Computed values

According to HSE06 hybrid DFT, an O vacancy near the interface of HfO2/SiO2 on Si(001) (4.5 Å into the amorphous HfO2 from interface 2, the first interface of SiO2 with HfO2, at a site bonded to 3 Hf, Fermi level at the VBM of Si, against O2 molecules) (remark: one site in one model; not checked against measurements) has a ΔEf, charge state 0 of 6.27 eV.